Computed values

According to RPBE at r²SCAN's lattice, interstitial O in β-Ga2O3 (C2/m) (charge +1, at a 3-fold site of O, C1 symmetry, local vibrational mode: the only one, mainly a stretch of O-O) (remark: its lab check passed, but had no case like this) has a harmonic wavenumber of 1094 cm-1. At the DFT (PBEsol) level, (30-32)[1-210] symmetric tilt grain boundary in hcp Re (remark: not checked against measurements) shows a work of separation of 5.91 J/m². At the PBEsol (partly with r²SCAN force constants) + T-matrix and Boltzmann transport level, V_O in monoclinic HfO2 (threefold O site, charge +2, no free-carrier scattering, 1e20 defects/cm³, averaged over directions) (remark: the same calculation in r2SCAN missed its lab check on dopants that give free carriers; the defect's scattering is probably a little low; the host's anharmonic force constants fit less well than usual; a lower structure may have been missed; this charge state may not be the stable one) shows a reduction of the lattice thermal conductivity at 300 K of 18 % and an added thermal resistivity at 300 K of 16 m K/kW. At the r2SCAN meta-GGA level, (111) cleavage with Pb replacing Si atoms at the fracture plane in Si (Fd-3m) (1.95 Pb per nm² or 1 per 4 primitive cells of the plane, neutral cell, cut between atomic planes 2.36 Å apart) shows a rigid separation energy (at a rigid opening of 0.25 Å) of 0.233 J/m², a rigid separation energy (at a rigid opening of 0.45 Å) of 0.600 J/m², a rigid separation energy (at a rigid opening of 0.6 Å) of 0.908 J/m², a rigid separation energy (at a rigid opening of 0.65 Å) of 1.012 J/m², a rigid separation energy (at a rigid opening of 0.9 Å) of 1.515 J/m² and a rigid separation energy (at a rigid opening of 1.4 Å) of 2.344 J/m². At the r²SCAN on r²SCAN+rVV10 geometries level, Br-doped 2H-WS2 (P63/mmc) with 1.56% of S sites substituted (5.7×10²⁰ cm⁻³) (bulk layered crystal, periodic array of neutral dopants, at the undoped r2SCAN+rVV10 lattice, no spin-orbit coupling) (remark: not checked against measurements) shows a Fermi level above the conduction band edge (undoped host with as many electrons in rigid bands) of 0.133 eV and a density of states at the Fermi level (undoped host with as many electrons in rigid bands) of 6.8e+21 per eV per cm³. At the DFT (PBEsol) level, the coincidence interface of NiAl(110) with Ta-terminated WC-type TaN(0001) (matched at 13:20 surface cells, rotated by 16.1°, TaN strained by 1.5% and -0.6%) (remark: the same calculation in r2SCAN missed its lab check; an idealized interface) shows a work of adhesion of 4.25 J/m². At the r2SCAN meta-GGA level, interstitial Si in zinc-blende AlAs (F-43m) (charge +2) shows a distance from Si to Al (the 4 nearest Al) of 2.64 Å, a stretching force constant between Si and Al (the 4 nearest Al) of 3.7 eV/Å², a distance from Si to As (the 6 nearest As) of 2.84 Å and a stretching force constant between Si and As (the 6 nearest As) of 0.6 eV/Å². At the HSE06-D3(BJ)//r²SCAN+rVV10 with a ωB97M-V cluster correction level, the etch step (*Ge)GeCl3 → *GeCl + GeCl2(g) (GeCl2 leaving; once the site has reacted with 2 Cl2) on 2×1-reconstructed Si0.5Ge0.5(100) surface, one Cl per dimer atom (at a site where one Ge atom starts bonded to Cl at 2.17, Cl at 2.17, Cl at 2.18, Ge at 2.57 Å, 1.22 nm² cell) (remark: r2SCAN+rVV10 missed its lab check on desorption; includes the strain of a crowded layer; one random arrangement of the alloy) shows a reaction energy (to the separated products) of 0.21 eV and a desorption energy of the gaseous product of 0.52 eV. At the r²SCAN+rVV10//rev-vdW-DF2 level, the reaction Ir(C2H4)2Cp(g) + 37/2 O3(g) → Ir(s) + C2H4(g) + 7 CO2(g) + 37/2 O2(g) + 9/2 H2O(g) (remark: this method missed its lab check, putting depositions too far uphill) shows an electronic reaction energy of -72.39 eV, a reaction free energy with each gas at 1 bar (200 °C) of -80.04 eV, a reaction free energy with each gas at 1 bar (300 °C) of -81.70 eV and a reaction free energy with each gas at 1 bar (400 °C) of -83.32 eV. At the DFT (PBEsol) level, the band of the Si-O stretch of OH bonded to Si (mixed with the motion of the slab's own bonds; 3 modes per cell) at the reacting site before the step O-H* + SiMe3Cl → O-SiMe3* + HCl on a-SiO2 (4.1 OH/nm²) (1.5 nm² cell) (remark: one small patch, and a learned potential made the glass) shows a mean length of the stretching bonds of 1.627 Å. According to RPBE//rev-vdW-DF2, the SiH3F(a) → SiH2F(a) + H(a) step on the C49-TiSi2(021) slab terminated by Si (bulk cell with a < c < b) (remark: the reactant is unbound in this method, so this means little) has an activation barrier from the adsorbed reactant of 0.26 eV. At the transition-state theory on optB88-vdW//r²SCAN+rVV10 level, the reaction Mo(cht)(CO)3 → C10H7MoO3* + H* (by C-H scission; Mo(cht)(CO)3 = tricarbonyl(cycloheptatriene)molybdenum) at a full inhibitor layer of (dimethylamino)trimethylsilane (bound by SiMe3(NMe2) → SiC5H14N* + ½ H2; 2.0 per nm²), less one molecule per cell, on clean W(110) surface (1.48 nm² cell, gas at 10 Pa) (remark: not checked against measurements; an unconfirmed saddle; assumes that the H is carried off; other bonds change too; with estimated vibrations) shows a log10 of the net rate per site in s⁻¹, ignoring competing reactions (150 °C) of 2.8, a log10 of the net rate per site in s⁻¹, ignoring competing reactions (250 °C) of 4.0 and a log10 of the net rate per site in s⁻¹, ignoring competing reactions (350 °C) of 4.1.